Calculated properties

compound & functional & height of Ru above the clean surface's top atoms [Å] & displacement of Ru from the lattice site [Å] & distance from Ru to the nearest Mo [Å] & Bader charge of Ru [e] & largest displacement of a host atom [Å] \\
\hline
Mo(100) with one Mo atom 3.0 Å below the surface replaced by Ru & rev-vdW-DF2 & -3.01 & 0.02 & 2.73 & -0.71 & 0.05 \\